The (100) surface of Si2CSn (Fmm2) (12.8 Å film) was studied in PBEsol, where its ionization potential equals 4.8 eV.
Within r2SCAN+rVV10, a neutral sulfur-on-nickel antisite (SNi) in NiAgS₄ (P2/c, No. 13) (24-atom supercell) is found to have a density of states within about 0.4 eV of the Fermi level of 0.507 states/eV per atom.
Within r2SCAN, a neutral tin-on-niobium antisite (Sn_Nb) (next to 6 Sn and 8 V) in Nb₃V₄Sn₂ (P3̄m1, No. 164) (36-atom cell, μi = μi(pure element)) (remark: doubtful: a missing or small moment may come from starting with too little spin, or none) is found to have a formation energy of 0.3 eV.
Within r2SCAN, a neutral missing yttrium atom (VY) in Y₂ZrO₅ (C2/c, No. 15) (32-atom cell, μi = μi(pure element)) is found to have a formation energy of 13.8 eV.
Within DD-r2SCANH, CsCOF₃ (P2₁/c, No. 14) is found to have a calculated widest gap near the Fermi level of 11.33 eV and a calculated gap between filled and empty levels of 11.33 eV.
Within PET-OMat-S (machine-learned potential), a rhodium dopant on a niobium site (RhNb) in D022 NbAl₃ (I4/mmm, No. 139) (1-in-9 replacement) is found to have a substitution energy of 0.2 eV.
Within MS-PBEl, ordered CdSn₀.₂₅Ge₀.₇₅As₂ (C2, No. 5) is found to have a formation energy of -0.1 eV per atom.
The (100) surface plane of Ca₂Rh₂Sb (C2/c, No. 15) (slab thickness = 14.4 Å) was studied in HSE06, where its work function equals 3.2 eV.
Within HSE12, the (001) surface plane of La₂Au₄Ag₃ (Fmmm, No. 69) (slab thickness = 7.2 Å) (remark: doubtful: it includes the strain energy of another functional's geometry) is found to have a surface energy of 0.8 J/m².
The (112̄0) surface plane of SrCrF₆ (R3̄m, No. 166) (slab thickness = 3.6 Å) was studied in PBEsol, where its net magnetic moment equals 0.2 μB per atom.
A neutral missing phosphorus atom (VP) (site 1 of 2) in Al₄NP₂As (Pmm2, No. 25) (32-atom supercell) was studied in HSE06 (remark: doubtful: the moment doesn't fit the electron count, so bands are partly filled on this k-mesh), where its calculated widest gap near the Fermi level equals 0.506 eV, its calculated gap between filled and empty levels equals 0.000 eV, its net spin moment of the cell equals 0.500 μB and its largest spin moment on one atom equals 0.046 μB.
Within optPBE-vdW, a neutral cobalt-on-phosphorus antisite (CoP) (9-fold site) in Co₇P₄ (P6̄m2, No. 187) (33-atom supercell) is found to have a density of states within about 0.4 eV of the Fermi level of 1.089 states/eV per atom, a spin polarisation near the Fermi level of -24.45 %, a net spin moment of the cell of 8.563 μB and a largest spin moment on one atom of 1.997 μB.
A boron dopant on a carbon site (BC) (next to 2 Ti and 4 Zr) in ZrTi₂C₃ (I4/mmm, No. 139) (1-in-15 replacement) was studied in PBEsol, where its substitution energy equals 1.2 eV.
NaCu₄Se₂S₂ (P3m1, No. 156) was studied in r2SCAN, where its formation energy equals -0.4 eV per atom.
A gallium dopant on an aluminum site (GaAl) (5-fold site) in La₂Ag₂Al₃ (C2/m, No. 12) (1-in-12 replacement) was studied in r2SCAN, where its lattice constant a equals 10.98 Å, its lattice constant b equals 4.611 Å, its lattice constant c equals 6.855 Å, its mean distance from the doped site to its 5 nearest neighbours equals 2.732 Å and its change in volume per atom equals -0.113 %.
Pd₃Ag₂S (P4₁32, No. 213) was studied in PET-OMAD-S (machine-learned potential) (remark: without LO-TO splitting), where its highest zone-center phonon frequency equals 415 cm⁻¹.
The (100) surface plane of Ta₂RuSi₂ (C2/m, No. 12) (slab thickness = 8.6 Å) was studied in LDA, where its density of states within about 0.2 eV of the Fermi level equals 0.749 states/eV per atom.
A tin dopant on a bismuth site (SnBi) in double perovskite Bi₂MnNiO₆ (P2₁/c, No. 14) (1-in-8 replacement) was studied in r2SCAN+rVV10, where its substitution energy equals 0.1 eV.
A neutral Cr interstitial in BiCrF6 (R-3) (32-atom cell) was studied in DD-PBE0, where its net spin moment of the cell equals 18 μB and its largest spin moment on one atom equals 3.320 μB.
A magnesium dopant on a zinc site (MgZn) (next to 4 Se) in ordered Hg₀.₂₅Zn₀.₇₅Se₀.₅Te₀.₅ (P3m1, No. 156) (1-in-12 replacement) was studied in PET-OMat-S (machine-learned potential), where its substitution energy equals -1.2 eV.
The (010) surface plane of TiTaPtAl₃ (Amm2, No. 38) (slab thickness = 11.6 Å) was studied in HISS, where its density of states within about 0.2 eV of the Fermi level equals 0.344 states/eV per atom.
A neutral Pd vacancy (11-fold site) in MnPd5As (P4/mmm) (28-atom cell) was studied in HSE06, where its density of states within about 0.4 eV of the Fermi level equals 0.248 states/eV per atom, its spin polarisation near the Fermi level equals 17.10 %, its net spin moment of the cell equals 18.99 μB and its largest spin moment on one atom equals 4.536 μB.
A tantalum dopant on a vanadium site (Ta_V) in Ti₂VFe (P4/mmm, No. 123) (1-in-8 replacement) was studied in PBEsol, where its density of states within about 0.4 eV of the Fermi level equals 1.058 states/eV per atom.
Within SG4, ordered Cd₀.₅Zn₀.₅S₀.₂₅Se₀.₇₅ (Amm2, No. 38) is found to have a calculated widest gap near the Fermi level of 0.819 eV and a calculated gap between filled and empty levels of 0.819 eV.